Calculated properties

formula  symmetry  theory  CBM effective mass [m₀]
rhombohedral Al2BGa2P5  R3m, No. 160  HSE06  0.23